Computed values

otherwise pristine Si(001)-2×1 surface except for one As atom located just underneath the site, reaction Cl* + H* → HCl(g) (recombinative desorption) at the two atoms of one dimer (Si-Cl and Si-H), surface cell area 2.36 nm² by r²SCAN+rVV10 (remark: not checked against measurements) → overall reaction energy, products separated 2.98 eV
beta-gallium(III) oxide (C2/m), K-for-Ga substitution, 4i lattice site bonded to 6 O, mean bond length 2.00 Å, formation energies referenced to the elements in their standard phases by rev-vdW-DF2 with HSE06 band edges (remark: a lower state may be missing; not converged with the cell's size; not checked against measurements) → formation energy with the Fermi level at midgap 5.96 eV, ground-state defect charge for E_F − E_V = E_g/2 -2 e
Co at the Σ11 (113)[1-10] symmetric tilt grain boundary in fcc Rh, substituting for Rh, 1.19 solute atoms per nm² by PBEsol + Landauer transport (remark: the same calculation in r2SCAN missed its lab check on pure metals' clean boundaries; what a magnetic solute adds depends strongly on the functional; may not be converged) → segregation-induced change in GB specific resistance 0.022 fΩ m², resistance-area product 0.223 fΩ m², mean probability of electron backscattering at the interface 34.4 %, Landauer conductance per unit area 1.541 ×10¹⁵ S/m²
tetragonal P42/nmc ZrO₂ co-doped with Gd on 12.5% of cation sites and F on 6.25% of anion sites, cell and ions relaxed to zero stress, single Zr₂₈Gd₄O₆₀F₄ SQS cell by r²SCAN+rVV10 → volume per cation site 34.57 Å^3
germanium (Fd3̄m), recoiling Ge atom, single 27.1 eV recoil along [0.69 1 -0.38] in a 144-atom cell at 0 K, 4-fold Ge coordination, launched 54° from the vector to a bonded neighbour, initial line of flight passing 1.3 Å from the Ge atom 4.5 Å ahead by PBEsol on r²SCAN geometries (remark: not checked against measurements; may depend on the cell's size, as an interstitial ended nearer an image of its vacancy) → stored defect energy after relaxation 4.66 eV
OH-terminated amorphous HfO₂ (6.7 OH nm⁻²), reaction C6H9* + H* → BuCCH at a full inhibitor layer of 1-hexyne (bound by BuCCH + OH* → C6H9* + H2O; 5.0 per nm²), 1.19 nm² surface unit cell by r²SCAN+rVV10 (remark: one patch of a glass that a learned potential made; the reference surface relaxed to a lower form) → d_TS(H–C) of the bond formed in the reaction 1.29 Å, d_TS(O–H) of the bond cleaved in the reaction 1.27 Å, d_TS(C–Hf) of the bond cleaved in the reaction 2.57 Å, lower bound for the imaginary normal-mode frequency of the first-order saddle point 658 cm-1, zero-point energy (ZPE) correction to the activation barrier -0.14 eV
Bi(OtBu)3 adsorbed on α-cristobalite SiO2(101) with 4.9 single silanols per nm², undissociated, 0.61 molecules/nm² by ωB97M-V//r²SCAN+rVV10 (remark: the same calculation in r2SCAN+rVV10 missed its lab check) → binding energy to the surface (negative if bound) -1.70 eV
gas-phase reaction TiF4(OMe2) → TiF4 + Me2O by a collision-limit estimate on PBE0-D3(BJ) (remark: not checked against measurements) → log10 k_∞ (s⁻¹), upper bound, 200 °C 11.5, log10 k_∞ (s⁻¹), upper bound, 300 °C 12.5
elementary step SiCl₂I* + * → SiClI* + Cl* on Mo₃Si(110) with Si termination by harmonic transition-state theory on r²SCAN+rVV10//rev-vdW-DF2 (remark: the same calculation in rev-vdW-DF2 missed its lab check on barriers) → log₁₀ of the forward rate constant k_f (s⁻¹) at 200 °C 8.5, log₁₀ of the forward rate constant k_f (s⁻¹) at 300 °C 9.3, log₁₀ of the forward rate constant k_f (s⁻¹) at 400 °C 9.8, log10 of the reverse reaction rate per site in s⁻¹ at unit coverages and 300 °C 10.1
NH₂/H-terminated AlN(101̄0) (one NH₂ on each surface Al, one H on each surface N), band of the Al-N stretch of NH2 bonded to Al (mixed with the motion of the slab's own bonds; the lower in wavenumber of 2 such; 2 modes per cell) at the reacting site before the step N-H* + MoO2Cl2 → N-MoO2Cl* + HCl, 0.9 nm² supercell by r²SCAN+rVV10 → lowest harmonic normal-mode frequency within the band 710 cm-1, highest harmonic normal-mode frequency within the band 715 cm-1
chlorine-on-oxygen substitutional defect in InGaZnO₄ (amorphous, low density, 5.24 g/cm³), n-type limit (E_F at the CBM), chemical potentials set by ½Cl₂ and ½O₂, original first shell of the O site: Ga at 1.82 Å, In at 2.15 and 2.19 Å by DD-PBE0 (remark: a learned potential made the glass; not checked against measurements; one site in one model) → formation energy at charge +1 1.91 eV
single Bi atom on freestanding pristine monolayer 1T-SnS₂ by HSE06+rVV10 on r²SCAN+rVV10 geometries (remark: not checked against measurements) → permeation barrier across the sheet, referenced to the landing site 3.47 eV, energy barrier for passing through the monolayer from its lowest-energy site 3.81 eV
Al(N(CH₃)₂)(CH₃)* → Al(CH₃)* + N(CH₃)₂* on the Al-terminated γ-TiAl(110) surface by RPBE//rev-vdW-DF2 (remark: this method puts whole depositions too far uphill) → reaction energy with each species adsorbed separately 0.19 eV
divanadium phosphide (Pnma) by RPBE//rev-vdW-DF2 (remark: not checked against measurements) → formation free energy at 200 °C with harmonic phonons, referenced to solid V and black phosphorus -0.751 eV atom⁻¹, formation free energy at 300 °C with harmonic phonons, referenced to solid V and black phosphorus -0.744 eV atom⁻¹, formation free energy at 400 °C with harmonic phonons, referenced to solid V and black phosphorus -0.737 eV atom⁻¹
P21/c monoclinic phase of Hf₀.₅Zr₀.₅O₂ with Ni dopants at 9.38% of cation sites and charge-neutralizing O vacancies at 4.69% of sites, cell and ions relaxed to zero stress, single Zr₁₅Hf₁₄Ni₃O₆₁ SQS cell by r²SCAN+rVV10 (remark: not checked against measurements) → ΔE relative to the polar Pca2_1 phase -26.7 meV per formula unit
HF-promoted Si–N hydrolysis of the silicon nitride model cluster Si(NH₂)₃-N(SiH₃)₂ in water, with 3 extra explicit water molecules and 1 M etchant, via an associative route by ωB97M-V/SMD//B3LYP-D4 (remark: this method missed its lab check) → Gibbs free energy of intermediate 6 (adduct) relative to the separated reactants at 25 °C -13.1 kJ/mol, Gibbs energy of the seventh transition state relative to the separated reactants (Si-N breaks, 25 °C) -7.1 kJ/mol, ΔG_PC relative to isolated reactants (T = 25 °C) -80.4 kJ/mol
ditantalum nitride (P3̄1m), vacancy-assisted Li migration, substitutional on the Ta site, paired with V_Ta by DFT (r2SCAN) → Bader charge of Li in the lowest-energy configuration 0.86 e, μ(Li) in the lowest-energy state 0.0 Bohr magnetons, ΔV_rel (ground state) -6.8 Å^3, shortest Li–N interatomic distance in the most stable configuration 2.12 Å
thermal ALD of Ir on Ir(111) from Ir(cod)Cp, then CH3CH2OH, doses: 10 Pa for 2 s then 100 Pa for 10 s, with 5 s purges, cod: 1,5-cyclooctadiene by a mean-field microkinetic model on rev-vdW-DF2 (worse than guessing on published processes) (remark: this model missed its lab check; the model has no sink for the precursor's carbon, so any that stays limits growth; no growth of Ir, with solid C favoured; that may be false, as this functional puts deposition too far uphill) → net growth per cycle (GPC) of Ir at 100 °C 0.00 atoms/nm², net growth per cycle (GPC) of Ir at 200 °C 0.00 atoms/nm², net growth per cycle (GPC) of Ir at 300 °C 0.00 atoms/nm², net growth per cycle (GPC) of Ir at 400 °C 0.00 atoms/nm²
pair of neutral Cr and Ge atoms in vacuum, lowest-lying state found, measured from the free-atom dissociation limit by scalar-relativistic ωB97M-V (remark: not checked against measurements) → pair interaction energy at an interatomic distance of 1.2 Å 40.58 eV, pair interaction energy at an interatomic distance of 1.3 Å 25.45 eV, pair interaction energy at an interatomic distance of 1.4 Å 15.94 eV, pair interaction energy at an interatomic distance of 1.5 Å 9.838 eV, pair interaction energy at an interatomic distance of 1.6 Å 5.874 eV, pair interaction energy at an interatomic distance of 1.8 Å 1.586 eV
ScCu₂ (I4/mmm), at the r2SCAN equilibrium geometry by r²SCAN + Boltzmann transport with a constant mean free path (remark: not checked against measurements) → three-axis average of the transverse orbital MR at a field-mean free path product of 100 T nm 0.49 %, three-axis average of the transverse orbital MR at a field-mean free path product of 1000 T nm 19 %, longitudinal orbital MR ratio [ρ(B) − ρ(0)]/ρ(0) at Bℓ = 100 T nm, three-axis mean 0.23 %, longitudinal orbital MR ratio [ρ(B) − ρ(0)]/ρ(0) at Bℓ = 1000 T nm, three-axis mean 11 %
Cu2O(100) with 5.6 bridging OH per nm² (a model of copper's native oxide), reaction C6H11* + H2 → C6H12 + H* at a full inhibitor layer of 3-hexyne (bound by hexyne + H* → C6H11*; 2.8 per nm²), 1.43 nm² cell by r²SCAN+rVV10 (remark: this method missed its lab check on layers' densities and losses; the gaseous product is hardly bound there) → reaction energy from the separated reactants to the adsorbed products 0.62 eV
the aqueous oxidation of the In-As bond of InCl2(H2O)-AsH2 (a cluster model of InAs) by H2O2, 3 further explicit waters, etchant at 1 mol/L, multistep oxidation by ωB97M-V/SMD//B3LYP-D4 (remark: this method missed its lab check; no saddle was found, so a constrained structure stands in for it; includes the metal's uptake of water; the metal may hold too few waters) → relative electronic energy of TS2 (In-As scission, separated reactants as zero) -299.9 kJ/mol
P21/c monoclinic phase of HfO₂ with Be dopants at 3.12% of cation sites and charge-neutralizing O vacancies at 1.56% of sites, cell and ions relaxed to zero stress, single Hf₃₁BeO₆₃ SQS cell by r²SCAN+rVV10 → mean Bader net atomic charge on beryllium 1.76 e, mean Bader net atomic charge on hafnium 2.72 e, mean Bader net atomic charge on oxygen -1.37 e
pair of neutral Ne and Fe atoms in vacuum, lowest-lying state found, measured from the free-atom dissociation limit by scalar-relativistic Hartree-Fock (remark: not checked against measurements) → pair interaction energy at an interatomic distance of 0.45 Å 721.5 eV, pair interaction energy at an interatomic distance of 0.5 Å 516.5 eV, pair interaction energy at an interatomic distance of 0.6 Å 285.9 eV, pair interaction energy at an interatomic distance of 0.7 Å 174.3 eV, pair interaction energy at an interatomic distance of 0.8 Å 113.0 eV, pair interaction energy at an interatomic distance of 0.9 Å 74.42 eV
alpha-aluminum oxide (R3̄c), defect pair of an O self-interstitial and an interstitial H atom, charge 0, spin 1/2, about C1 symmetry, nucleus: O with 4 Al at 1.84 to 2.00 Å, 2.18 Å from the atom with the most spin by PBEsol on HSE06 geometries (remark: this charge is never the stable one) → isotropic hyperfine interaction with the oxygen-17 nucleus -26.5 MHz, electron–nuclear dipolar coupling constant T for ¹⁷O (A∥ = A_iso + 2T) -9.48 MHz, oxygen-17 quadrupole coupling constant (QCC) 1.71 MHz, spin-up minus spin-down electron count in the atom's Voronoi cell 0.055 electrons
Cu (111), bare, MoCl5 adsorbed, 0.88 nm² surface unit cell by r²SCAN+rVV10 → adsorption energy for molecular (undissociated) adsorption, negative if favorable -3.84 eV
the aqueous cleavage of the Si-H bond of SiH(GeH3)2-H (a cluster model of SiGe) by F⁻, 3 further explicit waters, etchant at 1 mol/L, associative path by PBE0-D3(BJ)/SMD//B3LYP-D4 (remark: this method missed its lab check) → ΔG of the reactant complex vs. separated reactants (25 °C) 33.8 kJ/mol, first transition-state free energy referenced to the reactants at infinite separation (silicon–fluorine bond formation, 25 °C) 58.4 kJ/mol, Gibbs free energy of the intermediate (adduct) relative to the separated reactants at 25 °C 51.6 kJ/mol, ΔG(TS2, Si–H cleavage + H transfer) vs. separated reactants at 25 °C 114.5 kJ/mol, ΔG_PC relative to isolated reactants (T = 25 °C) -4.2 kJ/mol
B4 zinc(II) oxide, defect pair of an interstitial H atom and a Cu-for-Zn substitution, charge +1, Cs symmetry, local vibrational mode: the 3rd highest of 4, a bend or wag of H across its bond to O by PBEsol at r²SCAN's lattice → vibrational frequency in the harmonic approximation 684 cm-1
Ru (0001), bare, isopropoxodimethylaluminium adsorbed on a full inhibitor layer of butanethiol (bound by BuSH → C4H9S* + ½ H2; 5.7 per nm²), less one molecule per cell,, 1.57 nm² surface unit cell by transition-state theory on optB88-vdW//r²SCAN+rVV10 (remark: not checked against measurements; with estimated vibrations) → log10 of the first-order rate constant for molecular desorption in s⁻¹ at 150 °C 9.8, log10 of the first-order rate constant for molecular desorption in s⁻¹ at 250 °C 11.3, log10 of the first-order rate constant for molecular desorption in s⁻¹ at 350 °C 12.3
the aqueous cleavage of the Si-O bond of SiF3-OSi(OH)F2 (a cluster model of SiO2) by OH⁻, 3 further explicit waters, etchant at 1 mol/L, associative path by LC-ωPBE-D3(BJ)/SMD//B3LYP-D4 (remark: this method missed its lab check; the change with temperature is unreliable) → base-10 logarithm of the per-bond Eyring rate in s⁻¹ at 80 °C and an etchant concentration of 1 mol L⁻¹ 3.9
hexagonal lanthana, Zn-for-La substitution, total magnetization (μB): 2 for q = +1, 1 for q = 0 by DFT (r2SCAN) (remark: the same atoms are lower as another defect) → generalised configuration coordinate offset ΔQ between the +1 and 0 charge states 6.64 amu^½ Å, largest atom displacement on changing charge state, +1/0 0.93 Å
non-crystalline In–Ga–Zn oxide with [In]:[Ga]:[Zn] = 2:1:1, 99 O atoms, quenched, defect-free, sample ID 3 by DFT (r2SCAN) (remark: not checked against measurements; a learned potential made the glass) → initial-state O 1s core-electron binding energy (CEBE) relative to the mean of all O atoms, averaged across the 7 with bonds to 3 In and 1 Ga 0.06 eV, initial-state O 1s core-electron binding energy (CEBE) relative to the mean of all O atoms, averaged across the 8 with bonds to 3 In and 1 Zn 0.04 eV, mean initial-state O 1s BE shift of the 9 atoms with 4 In nearest neighbors (vs. the overall O mean) 0.04 eV, initial-state O 1s core-electron binding energy (CEBE) relative to the mean of all O atoms, averaged across the 6 with bonds to 1 In and 2 Ga -0.09 eV, mean O 1s core-level binding-energy shift for the 3 sites with 1 In, 2 Ga and 1 Zn nearest neighbors (initial state, relative to the mean of all O sites) 0.11 eV, mean O 1s core-level binding-energy shift for the 12 sites with 1 In, 1 Ga and 1 Zn nearest neighbors (initial state, relative to the mean of all O sites) -0.24 eV